compound & symmetry & case & theory & result \\
\hline
Na3Ni2O6Os & No. 12 & - & r²SCAN & mean field temperature 144 K; Curie Weiss temperature -274 K \\
PZT 50/50 (100) [perovskite (110)] on top of cadmium telluride (110) & - & - & r²SCAN+rVV10 & work of separation 0.37 J/m² \\
Cl2Cs2F4Ir & No. 139 & - & r²SCAN+rVV10 & field gradient Vzz (Ir) -46.8 ×10²¹ V/m²; field gradient's asymmetry (Ir) 0.00 \\
Mg3Si2Sr & No. 12 & hole transport & HSE06 with spin–orbit coupling & Seebeck coefficient at 300 K (doping 1e+21 per cm³) 4 μV/K \\